{"formula": "NiCu16ZnGe6(001)", "sg": "Pm, no. 6", "xc": "RPBE", "DFT-RPBE adsorption energy E_ads of H [eV]": -0.18}
{"formula": "lanthanum dialuminide", "sg": "P63/mmc, no. 194", "xc": "r²SCAN", "crystallographic density D_x [g/cc]": 4.74, "signed distance to the hull of all other phases (positive above) [meV per atom]": 21, "cohesive energy [eV atom⁻¹]": 4.22, "DOS(E_F) [per eV per atom]": 0.74, "experiment": "LaAl2 (Fd-3m): density 4.74 g/cm³ (X-ray density)"}